{"compound": "Ca3UO6", "space_group": "R-3", "method": "r2SCAN", "closest U–O contact distance [Å]": 2.08, "closest Ca–O contact distance [Å]": 2.30}